Simulation summary

According to r²SCAN+rVV10, initially bare bixbyite Y2O3(111), after adsorbing 1.5 HBr per nm² (1.94 nm² cell) (remark: from a provisional projection) has an average ICOHP of the Br-Y bonds for added Br coordinated to 3 Y of -1.89 eV and an average covalent bond order ICOBI between Br and Y for newly added Br bonded to 3 Y of 0.30.